DFT results

Q: What does GGA-PBEsol give for C solute at the (11-23)[1-100] symmetrical tilt grain boundary in hcp Ru (areal solute density 1/0.83 nm⁻²) (remark: the same calculation in r2SCAN missed its lab check)?
A: The segregation energy at the most stable site, relative to an interstitial site in bulk Ru (negative = favorable segregation) is -1.27 eV.